formula; space group; case; functional; remark; result
Al_i in amorphous Hf41Si11N48; -; optimized from starting points in the largest free-volume pockets, avg. over sites; r2SCAN; a learned potential made the glass; "atoms-in-molecules (AIM) charge on Al in its relaxed site 1.55 e; atomic volume of Al at its relaxed site from Bader analysis 9.6 Å3; local moment on the Al atom at its resting site 0.0 μB; nearest-neighbor distance of Al in the relaxed structure 1.89 Å"
pristine AlN (10-10) facet; -; "surface Al atom (bonded to 3 N, and to O of the adsorbate; level with the adsorbate-free surface's top heavy atom) beside intact adsorbed HCOOH, 1.08 nm⁻² coverage"; r²SCAN on r²SCAN+rVV10 geometries; at best metastable, as a reacted form is lower; "net Bader charge of the aluminum atom in the ground state 2.42 e; Q_Bader of Al (final state, incl. core-hole charge) 2.74 e"
MoSi2; I4/mmm; Al on Mo's site; r2SCAN; -; "net Bader charge of aluminum 2.02 e; magnetic moment on the Al atom 0.0 μB; relaxation volume ΔV_rel 3.2 Å3; closest Al-Si contact 2.66 Å; closest Al-Mo contact 3.17 Å"
cubic HfN (hafnium nitride); Fm-3m; vacancy-mediated migration of aluminum, substitutional on the N site, paired with V_N; r2SCAN; -; "q_Bader(Al) at the transition state 0.10 e; m_Al at the TS 0.0 μB; defect relaxation volume in the saddle-point configuration 17.7 Å3; minimum Al-Hf distance at the transition state 2.24 Å"
clean (110) surface of molybdenum; -; Al atom (bonded to O and 2 C, and to 2 Mo of the surface) of intact adsorbed AlMe2(OiPr), 0.89 nm⁻² coverage; r²SCAN on r²SCAN+rVV10 geometries; at best metastable, as a reacted form is lower; "net Bader charge of the aluminum atom in the ground state 2.12 e; Q_Bader of Al (final state, incl. core-hole charge) 1.50 e; adsorbate's uptake of Bader electrons in response to core ionisation (overstates the charge transfer) 1.34"
hexagonal Ta5N6; P63/mcm; interstitial aluminum (Al_i); r2SCAN; -; "net Bader charge of aluminum 2.52 e; magnetic moment on the Al atom 0.0 μB; relaxation volume ΔV_rel 2.7 Å3; closest Al-N contact 2.04 Å"
an extra Al atom in amorphous Ta40W35Si25; -; relaxed from the largest voids, mean over sites; r2SCAN; a learned potential made the glass; "atoms-in-molecules (AIM) charge on Al in its relaxed site 1.34 e; atomic volume of Al at its relaxed site from Bader analysis 8.1 Å3; local moment on the Al atom at its resting site 0.0 μB; nearest-neighbor distance of Al in the relaxed structure 2.37 Å"
Si(100)-(2×1), with one H on each dimer atom; -; Al atom (bonded to H and 3 Cl) of intact adsorbed AlCl3, coverage 0.85 per nm²; r²SCAN on r²SCAN+rVV10 geometries; -; "net Bader charge of the aluminum atom in the ground state 2.36 e; Q_Bader of Al (final state, incl. core-hole charge) 2.45 e; adsorbate's uptake of Bader electrons in response to core ionisation (overstates the charge transfer) 0.21"
Al interstitial in amorphous SiOCN with an H content of 11%; -; defect charge +2, energetically preferred site of each cell, arithmetic mean over cells; r2SCAN; "the glass is a bond-switching model; charge or spin leaves the guest in some cells"; "QB(Al) 2.33 e; total spin moment of the cell 1 μB"
gaseous chlorodiethylaluminium (AlEt2Cl); -; Al atom (bonded to 2 C and Cl), isolated molecule; r²SCAN on r²SCAN+rVV10 geometries; -; "net Bader charge of the aluminum atom in the ground state 2.24 e; Q_Bader of Al (final state, incl. core-hole charge) 2.24 e"
clean (111) surface of aluminum; -; "surface Al atom (bonded to 6 Al, and to N of the adsorbate; 0.5 Å above the adsorbate-free surface's top heavy atom) beside the adsorbed product of the step Hf(NMe2)4 → Hf(NMe2)3* + NMe2*, 0.91 nm⁻² coverage"; r²SCAN on r²SCAN+rVV10 geometries; the product may have lower forms; "net Bader charge of the aluminum atom in the ground state 0.74 e; Q_Bader of Al (final state, incl. core-hole charge) -0.41 e"
tetragonal TaTiN2; I41/amd; aluminum substitutional on titanium (Al_Ti), atomically ordered alloy; r2SCAN; -; "net Bader charge of aluminum 2.54 e; magnetic moment on the Al atom 0.0 μB; relaxation volume ΔV_rel -1.1 Å3; closest Al-N contact 2.02 Å"
Al_i in amorphous Al2SiO5; -; defect charge 0, energetically preferred site of each cell, arithmetic mean over cells; r2SCAN; a learned potential made the glass; "QB(Al) 2.05 e; total spin moment of the cell 1 μB"
bare RuAl(110); -; "surface Al atom (bonded to 6 Ru and 3 Al, and to N of the adsorbate; level with the adsorbate-free surface's top heavy atom) beside adsorbed atomic N, coverage 1.00 per nm²"; r²SCAN on r²SCAN+rVV10 geometries; -; "net Bader charge of the aluminum atom in the ground state 1.91 e; Q_Bader of Al (final state, incl. core-hole charge) 0.74 e"
amorphous Al2O3 with 7.2 OH per nm²; -; "surface Al atom (bonded to 5 O, and to N of the adsorbate; 2.0 Å below the adsorbate-free surface's top heavy atom) beside intact adsorbed N2H4, coverage 0.90 per nm²"; r²SCAN on r²SCAN+rVV10 geometries; "one small patch, and a learned potential made the glass; the surface is metastable, as it has a lower form"; "net Bader charge of the aluminum atom in the ground state 2.51 e; Q_Bader of Al (final state, incl. core-hole charge) 2.94 e"
Al_i in amorphous SrTiO3; -; defect charge +3, energetically preferred site of each cell, arithmetic mean over cells; r2SCAN; a learned potential made the glass; "QB(Al) 2.56 e; total spin moment of the cell 0 μB"
SiO2(101) (α-cristobalite, 4.9 F nm⁻²); -; Al atom (bonded to 2 C and Cl, and to F of the surface) of intact adsorbed AlMe2Cl, 0.61 nm⁻² coverage; r²SCAN on r²SCAN+rVV10 geometries; -; "net Bader charge of the aluminum atom in the ground state 2.31 e; Q_Bader of Al (final state, incl. core-hole charge) 2.40 e; adsorbate's uptake of Bader electrons in response to core ionisation (overstates the charge transfer) 0.08"
β-gallium oxide; C2/m; aluminum substitutional on gallium paired with an oxygen interstitial (Al_Ga–O_i), charge -2, on the Ga site with 6 O at 1.94 to 2.08 Å, atom: Al with 6 O at 1.76 to 1.98 Å, part of the defect; r2SCAN; -; net Bader charge on Al in the ground state 2.53 e
trigonal V2N (divanadium nitride); P-31m; aluminum substitutional on nitrogen (Al_N), lowest-energy inequivalent site; r2SCAN; -; "net Bader charge of aluminum 0.47 e; magnetic moment on the Al atom 0.0 μB; relaxation volume ΔV_rel 12.9 Å3; closest Al-V contact 2.24 Å"
Al2O3 (amorphous) between the (110) faces of two tungsten electrodes; -; "Al atom (bonded to 3 O at 1.76 to 2.05 Å and 2 W at 2.62 to 3.13 Å; 2.3 Å into the amorphous Al2O3 from the electrode's outer plane) in a stack"; r2SCAN; "one small model of the interface; the stack has a lower, rebuilt form"; "ground-state net Bader charge on the aluminum atom 2.32 e; electron gain Δn at the core-hole site (bands within ~1 eV of EF) 0.05"
Al_i in amorphous Al3O3N; -; in charge state +3, mean value across supercells; r2SCAN; a learned potential made the glass; "Bader charge of Al at the start of migration 2.55 e; net magnetic moment (spin) before the hop 0 μB; nearest-neighbour distance of Al in the initial state of migration 1.75 Å; distortion energy of the amorphous matrix in the initial state of migration 7.17 eV"
cubic Nb (niobium); Im-3m; substitutional Al on the Nb site at the maximum of the generalized stacking fault energy (GSFE) curve for 1/2[1-11] slip on the (110) plane; r2SCAN; -; "Bader charge on Al at the site closest to the fault plane -0.20 e; d_min(Al–X) at the site nearest the fault plane, X = any neighboring atom 2.805 Å; Bader charge on Al in the bulk-like region far from the fault -0.27 e; dNN(Al) far from the fault 2.877 Å; relaxation volume at a bulk-like site far from the fault plane -2.4 Å3"
aluminum interstitial in methylated silica glass (SiCOH) with two methyls per three silicon atoms; -; defect charge +1, energetically preferred site of each cell, arithmetic mean over cells; r2SCAN; the glass is a bond-switching model; "QB(Al) 2.46 e; total spin moment of the cell 0 μB"
Al_i in amorphous Y2Si2O7; -; defect charge +3, energetically preferred site of each cell, arithmetic mean over cells; r2SCAN; a learned potential made the glass; "QB(Al) 2.59 e; total spin moment of the cell 0 μB"
clean (010) face of orthorhombic NiSi (Pnma, shortest axis b); -; "Al atom (in CH3Al; bonded to C, and to Ni and 2 Si of the surface) of reacted AlHMe2 (split into CH4Al (on Ni and Si) and CH3 (on Si)), 0.89 nm⁻² coverage"; r²SCAN on r²SCAN+rVV10 geometries; "the thin slab distorts; the surface is metastable, as it has a lower form; other products may be lower"; "net Bader charge of the aluminum atom in the ground state 2.04 e; Q_Bader of Al (final state, incl. core-hole charge) 1.04 e; adsorbate's uptake of Bader electrons in response to core ionisation (overstates the charge transfer) 1.86"
interstitial Al atom in amorphous hydrogenated silicon nitride, a-SiN:H, containing 20 at.% H; -; defect charge 0, energetically preferred site of each cell, arithmetic mean over cells; r2SCAN; "the glass is a bond-switching model; an electronic state is unsure; charge or spin leaves the guest in some cells; the guest binds to a flaw of the glass in some cells"; "QB(Al) 2.16 e; total spin moment of the cell 1 μB"
pristine TiN (100) facet; -; Al atom (bonded to 2 C and Cl, and to N of the surface) of intact adsorbed AlMe2Cl, 0.86 nm⁻² coverage; r²SCAN on r²SCAN+rVV10 geometries; -; "net Bader charge of the aluminum atom in the ground state 2.32 e; Q_Bader of Al (final state, incl. core-hole charge) 2.37 e; adsorbate's uptake of Bader electrons in response to core ionisation (overstates the charge transfer) 0.51"
Al_i in amorphous Ta50C25N25; -; optimized from starting points in the largest free-volume pockets, avg. over sites; r2SCAN; a learned potential made the glass; "Bader partial charge of aluminum at the transition state of the lowest-activation-energy hop 1.84 e; Bader volume of Al at the saddle point of the lowest-barrier hop 7.0 Å3; atomic magnetic moment of Al at the saddle of the minimum-barrier hop 0.0 μB; shortest interatomic distance to Al at the saddle point of the minimum-barrier jump 1.87 Å"
single Al atom on free-standing graphene with a six-atom vacancy (one ring removed) whose 6 edge atoms are each terminated by one H; -; as adsorbed; r²SCAN+rVV10; -; "QB(Al) 0.81 e; μ_Al (Hirshfeld) 0.25 μB; total spin moment of the cell 1 μB; shortest aluminum–carbon distance 2.35 Å"
bare NiAl(110); -; "surface Al atom (bonded to 6 Ni and 4 Al, and to Mo of the adsorbate; 0.1 Å above the adsorbate-free surface's top heavy atom; one of 2 alike) beside reacted Mo(CO)6 (split into C5MoO5 (on Al and Ni) and CO (on Ni)), coverage 1.08 per nm²"; r²SCAN on r²SCAN+rVV10 geometries; other products may be lower; "net Bader charge of the aluminum atom in the ground state 1.53 e; Q_Bader of Al (final state, incl. core-hole charge) -0.04 e; range (max − min) of Al 2p3/2 shifts over like atoms in the initial-state approximation 0.13 eV"
Al/1H-MoSe2 monolayer with one upper-face Se monovacancy (one Al atom, no substrate); -; initial adsorption site, atom arriving from below; r²SCAN+rVV10; -; "QB(Al) 0.93 e; μ_Al (Hirshfeld) 0.00 μB; total spin moment of the cell 1 μB; shortest aluminum–selenium distance 2.65 Å"
clean (111) surface of rhodium; -; Al atom (bonded to H and 2 C, and to 3 Rh of the surface) of intact adsorbed AlHMe2, 1.01 nm⁻² coverage; r²SCAN on r²SCAN+rVV10 geometries; at best metastable, as a reacted form is lower; "net Bader charge of the aluminum atom in the ground state 2.15 e; Q_Bader of Al (final state, incl. core-hole charge) 1.55 e; adsorbate's uptake of Bader electrons in response to core ionisation (overstates the charge transfer) 1.32"